1. Al3PAs2 (P63mc, no. 186), substitutional Si impurity at the As site (site 1 of 2), 1 of 16 replaced: DFT (PBEsol) (remark: doubtful: the moment doesn't fit the electron count, so bands are partly filled on this k-mesh) net spin moment of the cell 0.556 μB, largest spin moment on one atom 0.115 μB
2. Nb2Ni2GeSi (Pmc21), (010) surface, 14.2 Å film: HSE12s density of states within about 0.2 eV of the Fermi level 0.561 states/eV per atom
3. Al5Se8 (F-43m), (001) surface, 5.2 Å film: HSE06 hybrid DFT density of states within about 0.2 eV of the Fermi level 0.300 states/eV per atom
4. SnZrBr6 (C2/m, no. 12), atomically thin sheet, thickness 1 layer: r2SCAN+D3(BJ) ionization energy 6.43 eV
5. Hg2Zn2SeTe3 (P3m1, no. 156): Stillinger-Weber (force field) elastic constant C44 15.63 GPa, Poisson's ratio (Hill average) 0.337, longitudinal speed of sound in a polycrystal 3.233 km/s, transverse speed of sound in a polycrystal 1.603 km/s, elastic Debye temperature 173.2 K
6. Ba2PdO3 (Immm, no. 71), (001)-oriented surface, 19.8 Å thin film: r2SCAN meta-GGA surface energy 0.50 J/m²
7. Ta2W3Mo4 (P-3m1, no. 164), (11-20)-oriented surface, 4.5 Å thin film: HSE06 hybrid DFT density of states within about 0.2 eV of the Fermi level 0.569 states/eV per atom
8. MgPb4Se5 (C2/m, no. 12), neutral Se on the Pb site (site 1 of 2), 30-atom supercell, elemental reference states: LAK (remark: doubtful: it includes the strain energy of another functional's geometry) formation energy 2.49 eV